Computed values

At the MACE-MPA-0 (machine-learned potential) level, a (11-20)-oriented Cd₂SrPSb surface [P3m1] (4.5 Å thin film) shows a surface energy of 0.5 J/m^2. According to PBEsol, a (010)-oriented Pt₂GeSi surface [P2₁/m] (7.3 Å thin film) has a surface energy of 1.5 J/m^2. At the WC level, the (010) surface of cotunnite (plumbous chloride) [Pnma] (6.7 Å thin film) (remark: doubtful: it includes the strain energy of another functional's geometry) shows a surface energy of 0.2 J/m^2. At the PET-OMat-S (machine-learned potential) level, a (100)-oriented NiCoSi₂ surface [Pmn2₁] (6.3 Å thin film) shows a surface energy of 1.9 J/m^2.